First-principles data

Crystal	Symmetry	System	Theory	Remark	Result	observed
Hf7Sn8NbF48	I4/mmm	-	r²SCAN0	-	density 3.97 g/cm³; energy above competing phases 79 meV/atom	-
Al₂SrTe₄	I422	-	HSE06	-	complexity factor of the holes in HSE06 1.5; hole mass in HSE06, in the lightest direction 0.25 mₑ; hole mass in HSE06, in the heaviest direction 1.22 mₑ; least vertical distance from the holes' band to the next, near its edge, in HSE06 0.17 eV; assured complexity factor of the holes in HSE06 1.5; assured density-of-states mass of the holes in HSE06 0.68 mₑ	-
ordered InAs₀.₅P₀.₅	P4̄m2	Cl interstitial defect	r²SCAN+rVV10	sensitive to the k-mesh, may include the filling of a band	binding energy of one added Cl atom -1.43 eV	-
α-ThSi2-type lanthanum disilicide	I4₁/amd	no spin	r2SCAN	-	density 4.94 g/cm³; cohesive energy 5.13 eV/atom; states at Fermi level 0.445 per eV per atom	LaSi2 (ThSi2 type, I41/amd): density 4.95 g/cm³ (X-ray density)
BiGaTe2	R3m	-	r2SCAN	-	elongation of the equilibrium shape 1	-
GdHg5	Cmmm	(010) surface	r2SCAN	on (010), N next to Hg, H to Gd and Hg	energy of NH3's fragments side by side in r2SCAN 1.02 eV	-
La₄Ba₃O₉	R3	F interstitial defect	the study of a defect (r²SCAN, against HSE06's band edges)	-	defect's formation energy in mid-gap, under the growth that favours it -0.36 eV; mid-gap cost of interstitial F from its element -4.43 eV	-
orthorhombic zinc germanium dinitride	Pna2₁	(010) slab	r2SCAN	-	semilocal electron affinity 4.03 eV; semilocal ionisation energy 6.29 eV	-
Ta3O6N	Cm	-	r²SCAN+rVV10	-	magnetic moment 0.00 μB per atom	-
SrI2-type calcium dichloride	-	-	r2SCAN	-	density 2.45 g/cm³; energy above competing phases 6 meV/atom; cohesive energy 4.29 eV/atom	CaCl2 (Pnnm): cohesive energy 290.7 kcal/mol; CaCl2 (hydrophilite, Pnnm): density 2.152 g/cm³ (288 K)
Hf₅N₄	P3̄m1	-	r2SCAN	-	density 13.61 g/cm³; energy above competing phases 21 meV/atom; cohesive energy 7.39 eV/atom; states at Fermi level 0.31 per eV per atom	-
Hf₄CN₃	R3̄m	(011̄8) slab	r2SCAN	-	work function 2.33 eV	-
RbCO	I4/mmm	-	HSE06	-	calculated least direct gap 3.52 eV; calculated band gap with spin-orbit coupling 3.50 eV	-
Co₃U	R3̄m	-	r2SCAN	-	bulk modulus 140 GPa	-
Hg₂CuBS₄	I4̄	-	HSE06	-	calculated least direct gap 1.25 eV	-
Sn₂CdBeAs₄	I4̄2m	(102) slab	r²SCAN+rVV10	-	ionization energy 5.21 eV	-